Calculated properties

formula & space group & case & method & remark & result & experiment \\
\hline
ZrMo2N3 & #71 & - & WC & - & formation energy per atom -1.06 eV/atom & - \\
ZrReS2Te2 & #187 & at 0.5 GPa & r2SCAN+D3(BJ) & - & ΔV/V_0 -1.376 % & - \\
PtNiGe2 & #31 & +3% uniaxial strain along [001] & SCAN & - & computed energy gap 0.00 eV & - \\
Li8ZrO6 & #148 & at 9 GPa & WC & - & volume 8.4 Å³ per atom & - \\
ordered In0.6Ga0.4Sb & #160 & -3% biaxial strain in the (0001) plane & GGA-PBEsol & - & volume 30.9 Å³ per atom & - \\
BaCaZrTiO6 & #216 & - & MACE-MPA-0 (machine-learned potential) & - & formation energy per atom -3.25 eV/atom & - \\
BaPbZr2O6 & P4/mmm & +1% biaxial strain in the (001) plane & LAK & doubtful & hole effective mass (harmonic mean over directions) 1.587 m_0 & - \\
RbW2O6 & #227 & -1.6% biaxial strain in the (001) plane & PET-OMAD-S (machine-learned potential) & - & volume 15.0 Å³ per atom & - \\
SiO2 & P6222 & - & PBE0@PBE & - & computed energy gap 8.21 eV & SiO2 (amorphous, fused silica): band gap 9.0 eV (298 K) \\
TaWS4 & #164 & - & GGA-PBEsol & - & computed energy gap 0.00 eV & - \\
Co2AgSn & #225 & - & GGA-PBE & not the ground state & formation energy per atom 0.23 eV/atom & - \\
ordered CuCl0.5Br0.5 & #156 & - & optB88-vdW & - & effective mass of electrons 0.14 m_0 & - \\
Li2LaIn & #225 & - & MACE-MPA-0 (machine-learned potential) & - & volume 22.2 Å³ per atom & - \\
AgCrSeTe & #160 & +1.5% biaxial strain in the (0001) plane & r²SCAN & - & total magnetic moment per atom 0.75 Bohr magnetons per atom & - \\
SnSi3C4 & P-43m & -0.5% uniaxial strain along [111] & GGA-PBEsol & - & length of lattice vector a 4.518 Å; calculated density 4.521 g/cm^3; ⟨d_NN⟩ 1.933 Å; shortest Sn nearest-neighbour distance 2.099 Å; d_max from Sn to its first coordination shell 2.102 Å; mean ε_trans 0.068 % & - \\
Tl2BiAsSnS6 & #143 & - & MACE-MPA-0 (machine-learned potential) & - & elastic stiffness constant C44 6.58 GPa; Poisson's ratio (Voigt–Reuss–Hill average) 0.312; longitudinal sound velocity v_l (polycrystalline) 2.619 km/s; transverse wave speed c_T in a polycrystalline solid 1.370 km/s; Debye temperature derived from elastic moduli 150.4 K & - \\